Simulation summary

When Hg6SeTe5 [P2/m] is calculated with r2SCAN, the average distance from the Hg site to its 6 nearest neighbors is 3.110 Å.
When Mg5HgO6 [C2/m] is calculated with PBE, the average distance from the Hg site to its 6 nearest neighbors is 2.372 Å.
When CdHgW2O8 [P2] is calculated with PBEsol, the average distance from the Hg site to its 6 nearest neighbors is 2.343 Å.